monoclinic OPYZn (C2/m)
functional: r2SCAN
harmonic average of the effective mass of holes over crystal directions: 0.363 m0

rhombohedral F6HfMn (R-3)
functional: r2SCAN
remark: doubtful
harmonic average of the effective mass of holes over crystal directions: 2.284 m0

KAg2PSe4 (I-42m)
functional: MS0
harmonic average of the effective mass of holes over crystal directions: 0.536 m0

tetragonal Se4SnZn2 (P-42m)
functional: PBEsol
harmonic average of the effective mass of holes over crystal directions: 0.193 m0
median photon energy of the optical transitions: 4.245 eV

orthorhombic ordered In0.2Ga0.6Al0.2P0.6As0.4 (C222)
functional: PBEsol
remark: doubtful: it relaxed to a cell whose proportions differ from the given one's by over 8%
harmonic average of the effective mass of holes over crystal directions: 0.195 m0
mixing enthalpy with respect to I-4m2 In4AlP3As2 and I-4m2 Ga4AlP3As2: 9.721 meV atom⁻¹

tetragonal AtBaH (P4/nmm)
functional: r2SCAN
harmonic average of the effective mass of holes over crystal directions: 0.593 m0

rhombohedral SSeSnZn (R3m)
functional: LDA
harmonic average of the effective mass of holes over crystal directions: 0.404 m0

monoclinic ordered ZnSe0.2Te0.8 (Cm)
functional: PBEsol
harmonic average of the effective mass of holes over crystal directions: 0.198 m0

CaLaAgSe3 (P21/m)
functional: LDA
harmonic average of the effective mass of holes over crystal directions: 0.858 m0

orthorhombic ordered ZnS0.2Te0.8 (Imm2)
functional: LDA
harmonic average of the effective mass of holes over crystal directions: 0.370 m0

monoclinic ordered In0.5Al0.5Se (Cc)
functional: PBEsol
harmonic average of the effective mass of holes over crystal directions: 0.510 m0
Hill-averaged shear modulus G_H: 14.81 GPa
VRH-averaged elastic modulus E: 37.55 GPa
ν_H: 0.268
polycrystalline longitudinal elastic wave velocity v_l: 3.111 km s⁻¹

HfZrMo4O16 (C2/m)
functional: r2SCAN+D3(BJ)
harmonic average of the effective mass of holes over crystal directions: 2.198 m0
mixing enthalpy with respect to C2/m ZrMo2O8 and C2/m HfMo2O8: 0.125 meV atom⁻¹